NaInSe2 (R-3m) by HSE06 + SOC -> intrinsic a-axis thermopower at 900 K -417 uV/K, Seebeck tensor component S_cc at 900 K without doping -930 uV/K
orthorhombic PrAsS (Pnma) by r2SCAN + SOC (remark: The undoped crystal's own electrons and holes change the coefficient by 10 μV/K or more up to 10¹⁸ per cm³ at 300 K, up to 10¹⁹ at 600 K and up to 10²⁰ at 900 K, and the second set's often at heavier doping and lower temperature too. Those values, of which some even have their sign reversed, hang on the gap, and on giving electrons and holes the same relaxation time. r2SCAN usually makes a gap too narrow. In the DFT code and without spin-orbit coupling, HSE06 gives these bands a gap of 0.05 eV) -> Seebeck coefficient at zero doping and T = 300 K -48 uV/K, Seebeck coefficient at zero doping and T = 600 K -56 uV/K, Seebeck coefficient at zero doping and T = 900 K -66 uV/K
monoclinic Cu3AsSe2S2 (C2) by r2SCAN + SOC (remark: The undoped crystal's own electrons and holes change the coefficient by 10 μV/K or more up to 10²¹ per cm³ at 300 K, up to 10²¹ at 600 K and up to 10²¹ at 900 K, and the second set's often at heavier doping and lower temperature too. Those values hang on the overlap, and on giving electrons and holes the same relaxation time. r2SCAN can close a real gap. HSE06 gives these bands a gap of 0.21 eV) -> thermoelectric power of the undoped crystal along its lowest-resistivity direction at 300 K 30 uV/K, thermoelectric power of the undoped crystal along its lowest-resistivity direction at 600 K 35 uV/K, thermoelectric power of the undoped crystal along its lowest-resistivity direction at 900 K 30 uV/K, S (undoped, second-best conducting axis, 300 K) 22 uV/K, S (undoped, second-best conducting axis, 600 K) 28 uV/K, S (undoped, second-best conducting axis, 900 K) 33 uV/K
rhombohedral AgBiS2 (R-3m) by HSE06 + SOC -> intrinsic a-axis thermopower at 600 K -5 uV/K, intrinsic a-axis thermopower at 900 K 50 uV/K, Seebeck tensor component S_cc at 600 K without doping 806 uV/K, Seebeck tensor component S_cc at 900 K without doping 616 uV/K